Calculated properties

TMS-functionalized amorphous SiO<sub>2</sub> with 2.1 O-TMS groups/nm² and 2.1 OH groups/nm², etch step (*O)3Si(OH) + HF(g) → (*O)2SiF(OH) + *OH (HF breaking the Si-O back bond), at the Si atom initially coordinated to four O atoms at 1.60, 1.61, 1.62 and 1.65 Å, breaking the 1.60 Å bond, 1.45 nm² supercell; transition-state theory on r²SCAN+rVV10 (remark: this method missed its lab check on barriers; one patch of a glass that a learned potential made; one site of one small amorphous model); log10(r/s⁻¹) for barrier crossing per vacant site from the gas at 1 Torr and 25 °C: -13.9; log10(r/s⁻¹) for barrier crossing per vacant site from the gas at 1 Torr and 250 °C: -7.1; log10(r/s⁻¹) for barrier crossing per vacant site from the gas at 1 Torr and 600 °C: -3.5; log10(k/s⁻¹) for barrier crossing from the adsorbed state at 25 °C: -11.0; log10(k/s⁻¹) for barrier crossing from the adsorbed state at 250 °C: -1.0; log10(k/s⁻¹) for barrier crossing from the adsorbed state at 600 °C: 4.2
otherwise hydrogen-covered silicon (001)-(2×1) surface, reaction SiH2Cl2(g) → SiHCl2* + H* (dissociative adsorption) at the two atoms of one dimer (bare Si and bare Si), surface cell area 2.36 nm²; transition-state theory on HSE06-D3(BJ)//r²SCAN+rVV10 with a CCSD(T) cluster correction (remark: r2SCAN+rVV10 missed its lab check on barriers); log10(rate/s⁻¹) per free site from the gas at 1 Torr, 400 °C: 1.5; log10(rate/s⁻¹) per free site from the gas at 1 Torr, 600 °C: 1.5; log10(rate/s⁻¹) per free site from the gas at 1 Torr, 800 °C: 1.5; log10(rate/s⁻¹) per free site from the gas at 1 Torr, 1000 °C: 1.6; log10(k/s⁻¹) from the adsorbed state at 400 °C: 10.6; log10(k/s⁻¹) from the adsorbed state at 600 °C: 11.0
Si(001)-(2×1):H with one Ge atom in the nearest like top-layer position not directly bonded to the reaction site, which is itself not part of the H coverage, reaction SiHCl3(g) → SiHCl2* + Cl* (dissociative adsorption) at the two atoms of one dimer (bare Si and bare Si), surface cell area 2.36 nm²; transition-state theory on rev-vdW-DF2//r²SCAN+rVV10 (remark: r2SCAN+rVV10 missed its lab check on barriers); log10(rate/s⁻¹) per free site from the gas at 1 Torr, 400 °C: 1.9; log10(rate/s⁻¹) per free site from the gas at 1 Torr, 600 °C: 1.8; log10(rate/s⁻¹) per free site from the gas at 1 Torr, 800 °C: 1.8; log10(rate/s⁻¹) per free site from the gas at 1 Torr, 1000 °C: 1.8; log10(k/s⁻¹) from the adsorbed state at 400 °C: 10.4; log10(k/s⁻¹) from the adsorbed state at 600 °C: 10.7